copper indium gallium selenide (Cu₂InGaSe₄) (space group I4̄, no. 82), +1.5% [001] uniaxial strain; PET-OMat-S (machine-learned potential); average volume per atom 24.0 Å3/atom
niobium tungsten vanadium oxide (Nb₂WVO₈) (space group C2/m, no. 12), biaxially strained by -0.8% in the (100) plane; GGA-PBE (remark: not the ground state); N(E) within ~0.4 eV of EF 0.536 states/eV per atom; spin polarization near EF 10.36 %; maximum local spin moment 1.417 μB; elastic strain energy 0.949 meV/atom; half-trace of the in-plane stress tensor (compression negative) -1.719 GPa